TiFe<sub>3</sub>Cd<sub>2</sub> [No. 123]; PET-OMat-S (machine-learned potential); Hill shear modulus: 34.82 GPa; isotropic Young's modulus in the Voigt–Reuss–Hill (VRH) scheme: 92.35 GPa; elastic constant C<sub>11</sub>: 114.8 GPa; elastic constant C<sub>12</sub>: 66.10 GPa; elastic constant C<sub>13</sub>: 82.77 GPa; elastic constant C<sub>33</sub>: 103.2 GPa
Ir<sub>3</sub>Si<sub>4</sub> [No. 12]; SevenNet-l3i5 (machine-learned potential); Hill shear modulus: 50.56 GPa; isotropic Young's modulus in the Voigt–Reuss–Hill (VRH) scheme: 138.9 GPa; Poisson's ratio (Voigt–Reuss–Hill average): 0.373; longitudinal wave speed c<sub>L</sub> in a polycrystal: 4.878 km/s; transverse sound velocity v<sub>t</sub> of the polycrystalline aggregate: 2.193 km/s; Debye temperature from elastic constants: 295.0 K
Zr<sub>4</sub>Ni<sub>7</sub>Ge<sub>6</sub> [No. 229]; PET-OMat-S (machine-learned potential); Hill shear modulus: 60.54 GPa; isotropic Young's modulus in the Voigt–Reuss–Hill (VRH) scheme: 160.5 GPa; elastic constant C<sub>11</sub>: 225.0 GPa; elastic constant C<sub>12</sub>: 117.8 GPa; elastic constant C<sub>44</sub>: 65.65 GPa; Poisson's ratio (Voigt–Reuss–Hill average): 0.326
ZrCrPt<sub>6</sub> [No. 123]; SevenNet-l3i5 (machine-learned potential); Hill shear modulus: 68.63 GPa; isotropic Young's modulus in the Voigt–Reuss–Hill (VRH) scheme: 186.1 GPa; elastic constant C<sub>11</sub>: 276.7 GPa; elastic constant C<sub>12</sub>: 184.2 GPa; elastic constant C<sub>13</sub>: 178.6 GPa; elastic constant C<sub>33</sub>: 299.5 GPa